[DFT-r2SCAN] ScHfPd4Si2 (Amm2), As substituting for Si (next to 6 Pd and 3 Sc), 1 in 8: N(E) within ~0.4 eV of E_F = 0.440 states/eV per atom